{"formula": "NbBaP₂O₈", "sg": "C2/m, No. 12", "case": "uniaxial strain ε = +2.25% along [100]", "xc": "HSE06", "remark": "doubtful: a missing or small moment may come from starting with too little spin, or none", "density of states within about 0.4 eV of the Fermi level [states/eV per atom]": 0.167}